First-principles data

At the r2SCAN meta-GGA level, the (10-10) surface of Mg3Nb6O11 in P-3m1 (ending in half a plane of O over MgO, from the bulk band edges) shows an ionization energy of 3.96 eV.